First-principles data

ScKS$_{2}$ in R-3m, (11-20)-oriented surface, slab thickness = 7.6 Å by DFT-HSE06 => surface energy per unit area 0.55 J m⁻²
tribarium tungstate in R-3 by DFT-PBEsol => cell volume per atom 18.1 Å3/atom
ZrHf$_{3}$S$_{8}$ in R-3m by DFT (LDA) => cell volume per atom 21.5 Å3/atom
In$_{5}$Zn$_{2}$ZrHf$_{3}$ in Pm by DFT-r2SCAN => enthalpy of formation -0.29 eV/atom
Co$_{5}$NiPt$_{4}$ in Cmmm by r²SCAN+rVV10 => calculated electronic band gap 0.00 eV
SrAl2O4 in P63, N substituting for O (site 2 of 4), 1 in 24 by DFT-PBEsol => total magnetic moment per cell 1 μ_B, largest atomic spin magnetic moment 0.598 μ_B
CdPb$_{3}$S$_{4}$ in Pm-3m by DFT-r2SCAN => cell volume per atom 25.2 Å3/atom
La$_{5}$PSe$_{4}$ in I4/mmm, $\mathrm{V_{Se}}^{0}$ defect (site 1 of 2), supercell of 30 atoms by DFT (LDA) => density of electronic states g(E) within roughly 0.4 eV on either side of the Fermi level 0.520 states/eV per atom
Ag2AlTe3 in Cc, neutral Al vacancy, 36-atom cell, from the pure elements by DFT-PBEsol => energy of formation 2.55 eV
B2 PdCu in Pm-3m, Sb substituting for Pd, 1 in 16 by SOGGA11 => substitution energy -0.56 eV
Co$_{3}$Fe$_{5}$ in I4/mmm, (100)-oriented surface, slab thickness = 7.9 Å by HISS (remark: doubtful: the cells may be in different spin or electronic states, so their differences needn't come from the stated change) => density of electronic states g(E) within roughly 0.2 eV on either side of the Fermi level 0.139 states/eV per atom, spin polarization P close to the Fermi level 63.93 %
FeGe2 in I4/mcm by DFT (LDA) => density of electronic states g(E) within roughly 0.4 eV on either side of the Fermi level 0.538 states/eV per atom, spin polarization P close to the Fermi level -22.12 %, largest atomic spin magnetic moment 1.548 μ_B; vs experiment: ordered moment 1 μB (for Fe, 4.2 K, approximate)
PdPt$_{3}$Ca$_{2}$Ge$_{4}$ in C222, $\mathrm{Sb_{Ge}}$ defect (site 2 of 3), on 1 of 12 sublattice sites by DFT-PBEsol => density of electronic states g(E) within roughly 0.4 eV on either side of the Fermi level 0.477 states/eV per atom
Ru$_{2}$BaGe$_{2}$ in Fddd, $\mathrm{Ru_{i}}^{0}$ defect, supercell of 30 atoms by DFT-r2SCAN => largest host-atom relaxation distance 0.474 Å
AgNiPd$_{6}$ in P4/mmm, $\mathrm{V_{Pd}}^{0}$ defect (next to 4 Ni and 8 Pd), supercell of 32 atoms by HSEsol => density of electronic states g(E) within roughly 0.4 eV on either side of the Fermi level 0.463 states/eV per atom, spin polarization P close to the Fermi level -49.42 %, total magnetic moment per cell 12.15 μ_B, largest atomic spin magnetic moment 1.448 μ_B
iron(II) molybdate in F-43m, $\mathrm{Mo_{Fe}}^{0}$ defect, supercell of 24 atoms by DFT-r2SCAN => average outward breathing displacement of the defect's nearest neighbours -0.016 Å, largest host-atom relaxation distance 0.050 Å